PBEsol (partly with r²SCAN force constants) + T-matrix and Boltzmann transport run on 4H-SiC (space group P63mc), S on C's site, 4H polytype, hexagonal (h) C site, neutral, 1e20 defects/cm³ (remark: the same calculation in r2SCAN missed its lab check; from a small supercell, whose images affect the defect strongly) finished: mean phonon-defect scattering rate from the mass change alone (2 THz) = 0.043 ns⁻¹, mean phonon-defect scattering rate from the mass change alone (3 THz) = 0.24 ns⁻¹, mean phonon-defect scattering rate from the mass change alone (4 THz) = 0.85 ns⁻¹, mean phonon-defect scattering rate from the mass change alone (6 THz) = 7.0 ns⁻¹, mean phonon-defect scattering rate from the mass change alone (8 THz) = 35 ns⁻¹, mean phonon-defect scattering rate from the mass change alone (12 THz) = 17 ns⁻¹